Calculated properties

* ZrSi5Ge6 [P3m1]: PBE computed VBM–CBM gap 0.00 eV
* NbWSe<sub>4</sub> (niobium tungsten selenide) [P-6m2], ε<sub>biax</sub> = +3.6% in the (0001) plane: GFN1-xTB (tight binding) average DOS within approximately ±0.2 eV of the Fermi level 0.826 states/eV per atom, E<sub>strain</sub> 22.21 meV/atom, mean biaxial stress (tension positive) 5.016 GPa
* Ta<sub>2</sub>NbSe<sub>2</sub>Te<sub>4</sub> [Cm], +1.5% axial strain in the [001] direction: optB88-vdW computed VBM–CBM gap 0.00 eV
* intermetallic FePtNi<sub>2</sub> [Pmm2]: PW91 net magnetic moment μ 1.18 μB/atom
* rock-salt AgF [Fm-3m]: revPBE+SOC average Fermi velocity 2.053 10⁵ m/s
* rock-salt TiN [Fm-3m]: PET-MAD-S 1.6 (machine-learned potential) (remark: without LO-TO splitting) maximum zone-center phonon frequency (no LO-TO splitting) 535 cm^-1
* SrSnO<sub>3</sub> (strontium tin oxide) [Imma], at p = 2.5 GPa: WC (remark: doubtful: it includes the strain energy of another functional's geometry) enthalpy with the Pm-3m phase taken as zero -54.16 meV/atom
* Ge3Si5 [Amm2]: LDA minimum optical phonon frequency ω<sub>min</sub> at the Γ point (imaginary modes negative) 77.10 cm^-1